HSE06+D3(BJ) run on InSb₃STe₅ (space group Pm) finished: computed VBM–CBM gap = 0.4 eV